Compound & Space group & System & Theory & Remark & Result \\
\hline
ferruccite (sodium tetrafluoroborate) & Cmcm, #63 & [010]–[001] shear strain: +3.6% & DFT-PBE & - & E(ε) − E(0) 0.673 meV/atom; shearing stress 0.468 GPa \\
rhombohedral Al₄NiPt₃ & R3, #146 & biaxially strained by +1% in the (0001) plane & PET-OMAD-S (machine-learned potential) & - & E(ε) − E(0) 2.368 meV/atom; mean in-plane stress σ_∥ (positive = tensile) 2.695 GPa \\
La2ZnTiO6 & R-3 & -1% biaxial strain in the (0001) plane & CHGNet 0.3.0 (machine-learned potential) & - & E(ε) − E(0) 1.978 meV/atom; mean in-plane stress σ_∥ (positive = tensile) -2.522 GPa \\
monoclinic Ga₈P₅As₃ & Pm, #6 & biaxially strained by +1.5% in the (100) plane, cell otherwise fixed & PET-OMat-S (machine-learned potential) & - & E(ε) − E(0) 5.127 meV/atom; mean in-plane stress σ_∥ (positive = tensile) 2.405 GPa \\
Cd2Zn2Se3Te & Cm & -3% biaxial strain in the (001) plane & DFT-r2SCAN & - & E(ε) − E(0) 11.94 meV/atom; mean in-plane stress σ_∥ (positive = tensile) -2.306 GPa \\
rhombohedral B₁₃C₂ & - & biaxially strained by +1.5% in the (101̄0) plane, cell otherwise fixed & MACE-MPA-0 (machine-learned potential) & - & E(ε) − E(0) 4.340 meV/atom; mean in-plane stress σ_∥ (positive = tensile) 6.254 GPa \\
Sn2Ge5Si & P3m1 & +3.38% shear strain between [11-20] and [1-100] & DFT-PBEsol & - & E(ε) − E(0) 3.307 meV/atom; shearing stress 1.206 GPa \\
tetragonal Sn₂Cs₂Cl₃Br₃ & P4mm, #99 & biaxially strained by -0.8% in the (110) plane & DFT-PBEsol & doubtful & E(ε) − E(0) 0.552 meV/atom \\